First-principles data

Within r2SCAN+U, Ca₂Fe₂O₇ [#74] is found to have a mean Ca Bader volume of 11.3 Å^3, a mean Fe Bader volume of 6.4 Å^3 and a mean O Bader volume of 12.3 Å^3.
Within r2SCAN+U, MnTeO₂ [#166] is found to have a mean Mn Bader volume of 9.6 Å^3, a mean Te Bader volume of 22.0 Å^3 and a mean O Bader volume of 13.3 Å^3.
BaRu₂Al₉ [#191] was studied in r²SCAN, where its mean Ba Bader volume equals 28.2 Å^3, its mean Ru Bader volume equals 40.4 Å^3 and its mean Al Bader volume equals 13.7 Å^3.
Within r²SCAN, Ac₂Ti₂O₇ [#36] is found to have a mean Ac Bader volume of 20.4 Å^3, a mean Ti Bader volume of 7.0 Å^3 and a mean O Bader volume of 13.1 Å^3.
Within r²SCAN, BaSr₁₂ [#87] is found to have a mean Ba Bader volume of 52.4 Å^3 and a mean Sr Bader volume of 58.6 Å^3.
Sc₄Ru₃Sn [#166] was studied in r²SCAN, where its mean Sc Bader volume equals 10.5 Å^3, its mean Ru Bader volume equals 24.2 Å^3 and its mean Sn Bader volume equals 26.4 Å^3.
Y₄Al₂P [#12] was studied in r²SCAN, where its mean Y Bader volume equals 19.2 Å^3, its mean Al Bader volume equals 37.0 Å^3 and its mean P Bader volume equals 31.4 Å^3.
Within r²SCAN, WRh2Pt [Ama2] is found to have a mean W Bader volume of 12.9 Å^3, a mean Rh Bader volume of 14.3 Å^3 and a mean Pt Bader volume of 16.3 Å^3.
AlPO₄ [#15] was studied in r²SCAN, where its mean Al Bader volume equals 3.5 Å^3, its mean P Bader volume equals 2.7 Å^3 and its mean O Bader volume equals 18.4 Å^3.
Within r2SCAN+rVV10, Na₃CmI₆ [#5] is found to have a mean Na Bader volume of 10.0 Å^3, a mean Bader volume per curium atom of 21.5 Å^3 and a mean I Bader volume of 53.9 Å^3.
Sc(OH)I₂·5H₂O [#2] was studied in r2SCAN+rVV10, where its mean Sc Bader volume equals 8.5 Å^3, its mean O Bader volume equals 17.7 Å^3, its mean H Bader volume equals 2.4 Å^3 and its mean I Bader volume equals 52.8 Å^3.
Within r2SCAN+rVV10, Cs₂HgCd₂Se₄ [#12] is found to have a mean Cs Bader volume of 37.3 Å^3, a mean Hg Bader volume of 24.8 Å^3, a mean Cd Bader volume of 20.6 Å^3 and a mean Se Bader volume of 35.3 Å^3.
ZrNiAs [#187] was studied in r²SCAN, where its mean Zr Bader volume equals 14.1 Å^3, its mean Ni Bader volume equals 14.4 Å^3 and its mean As Bader volume equals 19.4 Å^3.
Within r²SCAN, HfTa₅ [#65] is found to have a mean Hf Bader volume of 15.4 Å^3 and a mean Ta Bader volume of 19.3 Å^3.
La₂RhIr₃ [#166] was studied in r²SCAN, where its mean La Bader volume equals 18.8 Å^3, its mean Rh Bader volume equals 17.4 Å^3 and its mean Ir Bader volume equals 19.6 Å^3.
Tl₂Ag₂MnO₆ [#12] was studied in r²SCAN, where its mean Tl Bader volume equals 16.4 Å^3, its mean Ag Bader volume equals 23.8 Å^3, its mean Mn Bader volume equals 6.8 Å^3 and its mean O Bader volume equals 13.2 Å^3.
Within r²SCAN, orthorhombic Ca₂Si is found to have a mean Ca Bader volume of 16.3 Å^3 and a mean Si Bader volume of 50.1 Å^3.
Within r²SCAN, YNi₄Ga [#65] is found to have a mean Y Bader volume of 14.4 Å^3, a mean Ni Bader volume of 13.6 Å^3 and a mean Ga Bader volume of 14.0 Å^3.
Within r²SCAN, ZrTi₂Ge [#63] is found to have a mean Zr Bader volume of 16.5 Å^3, a mean Ti Bader volume of 15.1 Å^3 and a mean Ge Bader volume of 25.5 Å^3.
Within r²SCAN, DyMn2 [Cmcm] is found to have a mean Dy Bader volume of 18.5 Å^3 and a mean Mn Bader volume of 19.9 Å^3.
Within r2SCAN+rVV10, CaLaRh [#166] is found to have a mean Ca Bader volume of 24.6 Å^3, a mean La Bader volume of 30.5 Å^3 and a mean Rh Bader volume of 38.8 Å^3.
Within r2SCAN+rVV10, Ba₂Rh [#186] is found to have a mean Ba Bader volume of 41.1 Å^3 and a mean Rh Bader volume of 40.8 Å^3.
Within r²SCAN, 6R-CaGe₂ [#166] is found to have a mean Ca Bader volume of 14.7 Å^3 and a mean Ge Bader volume of 27.7 Å^3.
YNiGe [Pnma] was studied in r²SCAN, where its mean Y Bader volume equals 14.9 Å^3, its mean Ni Bader volume equals 16.7 Å^3 and its mean Ge Bader volume equals 21.3 Å^3.
TiMo [#74] was studied in r²SCAN, where its mean Ti Bader volume equals 11.2 Å^3 and its mean Mo Bader volume equals 20.8 Å^3.
Within r2SCAN+rVV10, In₂PaBr₄Cl₂ [#12] is found to have a mean In Bader volume of 33.2 Å^3, a mean Pa Bader volume of 20.0 Å^3, a mean Br Bader volume of 37.1 Å^3 and a mean Cl Bader volume of 31.2 Å^3.
Ba₃InRuIrO₉ [#186] was studied in r²SCAN, where its mean Ba Bader volume equals 22.2 Å^3, its mean In Bader volume equals 10.7 Å^3, its mean Ru Bader volume equals 9.7 Å^3, its mean Ir Bader volume equals 11.5 Å^3 and its mean O Bader volume equals 12.5 Å^3.
Within r²SCAN, AgCuSnSe4 [Imma] is found to have a mean Ag Bader volume of 23.1 Å^3, a mean Cu Bader volume of 11.9 Å^3, a mean Sn Bader volume of 17.4 Å^3 and a mean Se Bader volume of 28.0 Å^3.
SnV2O7 [Pa-3] was studied in r²SCAN, where its mean Sn Bader volume equals 9.6 Å^3, its mean V Bader volume equals 7.8 Å^3 and its mean O Bader volume equals 18.5 Å^3.
Within r2SCAN+rVV10, Ag(NO₃)₂ [#15] is found to have a mean Ag Bader volume of 16.4 Å^3, a mean N Bader volume of 5.9 Å^3 and a mean O Bader volume of 14.9 Å^3.
CuMnCrS4 [Imma] was studied in r²SCAN, where its mean Cu Bader volume equals 13.5 Å^3, its mean Mn Bader volume equals 9.3 Å^3, its mean Cr Bader volume equals 9.4 Å^3 and its mean S Bader volume equals 21.7 Å^3.
Within r2SCAN+rVV10, Ba₄Nd₂Cd₃Se₁₀ [#36] is found to have a mean Ba Bader volume of 27.4 Å^3, a mean Nd Bader volume of 20.0 Å^3, a mean Cd Bader volume of 20.7 Å^3 and a mean Se Bader volume of 35.5 Å^3.